We ran PBEsol on HSE06 geometries on Sr on Zr's site next to a vacancy of O in monoclinic ZrO2 (P21/c) (charge +1, spin 1/2, on the O site with 3 Zr at a mean 2.09 Å, about C1 symmetry, nucleus: Zr with 7 O at 2.02 to 2.38 Å, 2.34 Å from the atom with the most spin) (remark: this charge is never the stable one) and found that its quadrupolar coupling constant of ⁹¹Zr is -35.1 MHz and its net spin within the atom's Voronoi cell is -0.008 electrons.